Simulation summary

With r2SCAN with semicore states, we obtain for an O atom (bonded to 2 In, 1 Ga and 1 Zn at 1.87 to 2.35 Å) in amorphous InGaZnO4 (defect-free, quenched sample 7) (remark: such values missed their lab check; a learned potential made the glass) a ¹⁷O quadrupole coupling C_Q (eQV_zz/h) of -2.37 MHz.